PBE run on rhombohedral Ti8C5 (R-3m) finished: density of electronic states g(E) within roughly 0.4 eV on either side of the Fermi level = 0.501 states/eV per atom
RPBE run on monoclinic RuFeS4 (P2/m), neutral iron-on-ruthenium antisite, under +1.5% of biaxial strain in the (010) plane (on the ordered crystal's own axes), 24-atom cell finished: computed largest energy gap near the Fermi level = 0.762 eV, computed energy gap between occupied and unoccupied states = 0.762 eV
PET-MAD-S 1.6 (machine-learned potential) run on monoclinic In6PAs4Sb (Pm), neutral indium monovacancy (next to 2 As and 2 P), 24-atom cell, from the pure elements finished: defect formation energy = 4.15 eV
vdW-DF-cx run on orthorhombic TaNi3 (Pmmn), (1 0 0) slab, 8.4 Å film finished: density of electronic states g(E) within roughly 0.2 eV on either side of the Fermi level = 0.663 states/eV per atom
PW91 run on SnSiTe, sheet finished: density of electronic states g(E) within roughly 0.4 eV on either side of the Fermi level = 0.461 states/eV per atom
PBEsol run on rutile HfO2 (P42/mnm), (0 0 1) slab, 4.8 Å film finished: surface energy γ = 2.45 J/m²
PBEsol run on calcite-type FeBO3 (R-3c) finished: a-axis length = 4.612 Å, cell length c = 14.32 Å; vs lab value: a = 4.626, c = 14.496 Å (calcite structure)
PBEsol run on O3-LiCoO2, calcium dopant on a lithium site, 1 in 7 (remark: doubtful: the moment doesn't fit the electron count, so bands are partly filled on this k-mesh) finished: total magnetic moment per cell = 0.852 μB, largest local spin magnetic moment μ_spin = 0.124 μB
PBEsol run on monoclinic Ti5NbN6 (C2/m), neutral carbon at an interstitial site, 36-atom cell, from the pure elements finished: defect formation energy = 5.38 eV
LDA run on trigonal Na2LiF3 (P-3m1), neutral lithium monovacancy, 24-atom cell, from the pure elements (remark: doubtful: it includes the strain energy of another functional's geometry) finished: defect formation energy = 6.87 eV
PBE run on GeSi5N8 (R-3m), C substituting for N (next to 4 Si), 6.25% C finished: computed largest energy gap near the Fermi level = 1.436 eV, computed energy gap between occupied and unoccupied states = 0.000 eV
PBE run on monoclinic K2PbSiTe4 (C2/m), aluminum dopant on a silicon site, 16.7% Al finished: a-axis length = 16.82 Å, unit-cell edge length b = 4.216 Å, cell length c = 7.916 Å, avg. dopant–NN distance (6 neighbors) = 2.870 Å, relative variation of the volume per atom = 0.034 %